First-principles data

[DFT (LDA)] HfV3Ga2N2 in P3m1: electronic density of states near the Fermi level (within about 0.4 eV) = 0.675 states/eV per atom
[hybrid DFT (HSE06)] La2AuGe in P4/mmm, neutral point defect Au_i, supercell of 32 atoms: electronic density of states near the Fermi level (within about 0.4 eV) = 0.592 states/eV per atom
[DFT (r2SCAN)] Hf3TiNbN5 in R3m (remark: doubtful): electronic density of states near the Fermi level (within about 0.4 eV) = 0.367 states/eV per atom
[DFT-PBEsol] CoAu2Sn4 in P-1: electronic density of states near the Fermi level (within about 0.4 eV) = 0.500 states/eV per atom
[r2SCAN+rVV10] Ca4In2O in I41/amd, point defect Pb_Ca (13-fold site), 1-in-16 replacement: electronic density of states near the Fermi level (within about 0.4 eV) = 0.321 states/eV per atom
[DFT (r2SCAN)] CsCl-type RuSi in Pm-3m: electronic density of states near the Fermi level (within about 0.4 eV) = 0.131 states/eV per atom
[WC] LiVO2 in I41/amd, neutral point defect O_i, supercell of 32 atoms: electronic density of states near the Fermi level (within about 0.4 eV) = 0.432 states/eV per atom, net spin magnetic moment per cell = 0.006 μB, largest atomic spin magnetic moment = 1.482 μB
[DFT-PBEsol] Ce4TeSe3Cl4 in I4mm: electronic density of states near the Fermi level (within about 0.4 eV) = 2.458 states/eV per atom, DOS spin polarization near EF = 87.61 %, largest atomic spin magnetic moment = 0.957 μB, mixing energy relative to CeTeCl and CeSeCl in the P4/nmm structure = 19.23 meV per atom